{"compound": "trigonal Pt2NiCuAl6", "space_group": "No. 156", "system": "Ge substituting for Al (Ge_{Al}) (next to 3 Cu and 3 Pt), 1-in-24 replacement", "method": "optB88-vdW", "DOS within ~0.4 eV of EF [states/eV per atom]": 0.215}
{"compound": "CsCl-type LaTl", "space_group": "Pm-3m", "system": "(110) surface, 8.3 Å film", "method": "DFT (PBEsol)", "surface energy [J/m^2]": 0.86}
{"compound": "hexagonal Hf4C2SbAs", "space_group": "No. 187", "system": "(11-20) slab, 6.7 Å thin film", "method": "DFT (PBEsol)", "vacuum work function [eV]": 3.89}
{"compound": "monoclinic Ca6Mg5Al", "space_group": "No. 12", "system": "Mn substituting for Mg (Mn_{Mg}) (site 1 of 3), 1-in-10 replacement", "method": "PET-OMat-S (machine-learned potential)", "ΔE_sub [eV]": 1.28}
{"compound": "LaRhGeO", "space_group": "P4/nmm", "method": "DFT (PBEsol)", "formation energy per atom [eV atom⁻¹]": -1.95}
{"compound": "monoclinic Ni8Cu3", "space_group": "No. 12", "method": "MACE-MPA-0 (machine-learned potential)", "cell volume per atom [Å3/atom]": 11.2}
{"compound": "orthorhombic CoNi2B", "space_group": "No. 63", "system": "(1 1 0) slab, 12.9 Å thin film", "method": "HSE06 hybrid DFT", "remark": "doubtful: it includes the strain energy of another functional's geometry", "surface energy [J/m^2]": 2.45}
{"compound": "orthorhombic YCuO3", "space_group": "No. 57", "system": "(0 1 0) slab, 18.2 Å thin film", "method": "r2SCAN meta-GGA", "ionization energy [eV]": 5.62}
{"compound": "tetragonal cesium hydrogen sulfide (CsHS)", "space_group": "No. 87", "system": "Cl substituting for S (Cl_{S}), 1-in-8 replacement", "method": "HSE06 hybrid DFT", "calculated largest energy gap near the Fermi level [eV]": 3.043, "calculated energy gap between occupied and unoccupied states [eV]": 0.000}
{"compound": "La5Ir2Zn5", "space_group": "C2/m", "system": "(100) surface, 17.2 Å film", "method": "r2SCAN meta-GGA", "DOS within ~0.2 eV of EF [states/eV per atom]": 0.834}
{"compound": "SrSnS2F", "space_group": "P4/nmm", "system": "neutral S-on-Sn antisite, 40-atom cell, from the pure elements", "method": "r2SCAN meta-GGA", "remark": "doubtful", "ΔEf [eV]": 1.79}
{"compound": "triclinic Ge2SbAsF10", "space_group": "No. 1", "method": "r²SCAN+rVV10", "crystallographic density Dx [g/cm³]": 4.152, "mean NN distance [Å]": 1.877, "b lattice parameter [Å]": 6.367, "cell length c [Å]": 7.089, "average distance between Sb and its 5 nearest neighbours [Å]": 2.178, "average distance between As and its 5 nearest neighbours [Å]": 2.027}
{"compound": "tetragonal Cs3H2F", "space_group": "No. 139", "system": "(1 0 0) slab, 10.8 Å thin film", "method": "HSEsol", "calculated minimum direct energy gap [eV]": 2.727}
{"compound": "orthorhombic YWC2", "space_group": "No. 62", "system": "(1 1 0) slab, 4.3 Å thin film", "method": "WC", "remark": "doubtful: it includes the strain energy of another functional's geometry", "surface energy [J/m^2]": 2.44}
{"compound": "tetragonal TaW4Mo5", "space_group": "No. 123", "system": "(1 0 1) slab, 12.4 Å thin film", "method": "SG4", "vacuum work function [eV]": 3.90}
{"compound": "akermanite dicalcium magnesium disilicate", "system": "Cu substituting for Mg (Cu_{Mg}), 1-in-4 replacement", "method": "DFT (PBEsol)", "calculated energy gap between occupied and unoccupied states [eV]": 1.055}
{"compound": "orthorhombic SrHOI", "space_group": "No. 62", "system": "(0 1 0) slab, 8.4 Å thin film", "method": "DFT (PBEsol)", "conduction band minimum below the vacuum level [eV]": 1.72}
{"compound": "monoclinic K2HgTe2", "space_group": "No. 12", "system": "(0 1 0) slab, 3.5 Å thin film", "method": "HSE06 hybrid DFT", "conduction band minimum below the vacuum level [eV]": 2.35}
{"compound": "tetragonal TiAlN", "space_group": "No. 119", "method": "optB86b-vdW", "DOS within ~0.2 eV of EF [states/eV per atom]": 0.670}
{"compound": "tetragonal Ag2CuVTe4", "space_group": "No. 111", "method": "HSE06 hybrid DFT", "calculated largest energy gap near the Fermi level [eV]": 1.198, "calculated energy gap between occupied and unoccupied states [eV]": 1.198}
{"compound": "orthorhombic SrCu2O2", "space_group": "No. 70", "method": "r2SCAN meta-GGA", "lattice parameter a [Å]": 7.717, "b lattice parameter [Å]": 7.718, "cell length c [Å]": 9.845}
{"compound": "orthorhombic CaPdAuAl2", "space_group": "No. 42", "method": "DFT (PBEsol)", "compression modulus [GPa]": 88}
{"compound": "Si2Te2I", "space_group": "P-1", "method": "DFT-LDA", "me* [m_e]": 0.72}
{"compound": "monoclinic FePd4Co3Pt", "space_group": "No. 8", "method": "HSE06 hybrid DFT", "remark": "doubtful: it includes the strain energy of another functional's geometry", "mixing enthalpy with respect to C2/m FePd4Pt4 and C2/m FePd4Co4 [meV atom⁻¹]": -72.35}